Computed values

| formula | case | functional | remark | result |
|---|---|---|---|---|
| methyl-terminated amorphous SiO₂ with residual OH (2.8 Si-CH₃ and 1.4 OH per nm²), a model of SiOCH | reaction OH* + OctSH → C8H17S* + H2O (OctSH = 1-octanethiol), in-plane cell area 2.90 nm² | optB88-vdW//r2SCAN+rVV10 | r2SCAN+rVV10 missed its lab check on barriers; one patch of a glass that a learned potential made; the slab may have a lower form | activation barrier relative to the adsorbed state 1.54 eV; E_TS − E(separated reactants) 0.40 eV |
| bare monoclinic HfO2(-111) | etch step F2(g) → F (on 1 Hf) + F (on 2 Hf) (F2 breaking its F-F bond), 1.31 nm² cell | r2SCAN+rVV10 | not checked against measurements; no saddle was found | transition-state energy relative to the initial state of the path 0.00 eV |
| otherwise H-saturated Si(001)(2×1) | reaction SbH3(g) → SbH2* + H* (dissociative adsorption) at the two atoms of one dimer (bare Si and bare Si), in-plane supercell area 2.36 nm² | HSE06-D3(BJ)//r2SCAN+rVV10 with a ωB97M-V cluster correction | r2SCAN+rVV10 missed its lab check on barriers | E_a from the adsorbed state 0.61 eV; saddle-point energy relative to the separated reactants -0.27 eV; reverse activation barrier E_a(rev) 2.59 eV |
| amorphous Ta₂O₅ film surface with an areal OH density of 4.7/nm² | reaction O-H* + SiMe2(NMe2)2 → O-SiMe2(NMe2)* + HNMe2 (SiMe2(NMe2)2 = bis(dimethylamino)dimethylsilane), in-plane cell area 1.27 nm² | HSE06-D3(BJ)//r2SCAN+rVV10 | r2SCAN+rVV10 missed its lab check on barriers; a lower path may exist; one patch of a glass that a learned potential made; the saddle may be that of another motion; the slab has a lower form | activation barrier relative to the adsorbed state 0.52 eV; E_TS − E(separated reactants) -0.97 eV |
| amorphous Si₃N₄ with F and NH surface densities of 4.3 and 4.3 nm⁻², respectively | reaction F* + aniline → NHPh* + HF, in-plane cell area 1.16 nm² | rev-vdW-DF2//r2SCAN+rVV10 | r2SCAN+rVV10 missed its lab check on barriers; its edge-sharing tetrahedra may be unusually reactive; one patch of a glass that a learned potential made; the slab has a lower form | activation barrier relative to the adsorbed state 1.48 eV; E_TS − E(separated reactants) 0.64 eV |
| clean TiN(100) surface | reaction [C4H9S]* + ZrCl4 → Cl* + [C4H9S]ZrCl3* at a full inhibitor layer of butanethiol (bound by BuSH → C4H9S* + ½ H2; 5.6 per nm²), less one molecule per cell,, in-plane cell area 1.78 nm² | rev-vdW-DF2//r2SCAN+rVV10 | not checked against measurements; from a constrained structure, not a true saddle; its electronic state is in doubt; the reference layer relaxed to a lower form | activation barrier relative to the adsorbed state 1.22 eV |
| Ge(001)-2×1:H (otherwise fully H-covered) at −3.0% in-plane strain | reaction Cl* + H* → HCl(g) (recombinative desorption) with one atom from each of two neighbouring top atoms that aren't dimerised (GeH-Cl and GeH-H), in-plane supercell area 2.41 nm² | r2SCAN+rVV10 | this method missed its lab check on barriers; a lower path may exist | forward activation energy 1.90 eV; reverse activation energy from the adsorbed products 1.54 eV |
| otherwise clean silicon (001)-(2×1) surface | reaction SiH2* → SiH* + H* (decomposition of an adsorbed fragment; the group's H moves to a surface Si atom that is two bonds from its site) bridging the two atoms of one dimer (Si and Ge), in-plane supercell area 2.36 nm² | RPBE//r2SCAN+rVV10 | r2SCAN+rVV10 missed its lab check on barriers; the path was followed in a higher electronic state | forward activation energy 0.96 eV; reverse activation barrier E_a(rev) 0.83 eV |
| Ru(0001) at a terrace loading of 4.0 Cl/nm² | etch step *RuO + *Cl → RuOCl(g) (the Ru is an adatom, and takes Cl from the terrace), 1.01 nm² slab cell | r2SCAN+rVV10 | not checked against measurements; a higher saddle may lie on the way | barrier height 0.41 eV |
| bare (110) face of copper | reaction aniline → NHPh* + H* (by N-H scission), in-plane cell area 1.08 nm² | rev-vdW-DF2//r2SCAN+rVV10 | r2SCAN+rVV10 missed its lab check on barriers | activation barrier relative to the adsorbed state 1.25 eV; E_TS − E(separated reactants) 0.03 eV |
| amorphous Al₂O₃ film surface with an areal OH density of 7.2/nm² | reaction C3H9OSi* + H* → C3H10OSi at a full inhibitor layer of (diethylamino)trimethylsilane (bound by SiMe3(NEt2) + H* → SiC3H9* + C4H11N; 2.7 per nm²), in-plane cell area 1.11 nm² | r2SCAN+rVV10 | this method missed its lab check on layers' densities and losses; one patch of a glass that a learned potential made; the slab has a lower form | barrier height 0.47 eV; reaction energy excluding product desorption 0.30 eV; ΔE_rxn to the separated products 1.41 eV; by-product desorption energy 1.11 eV |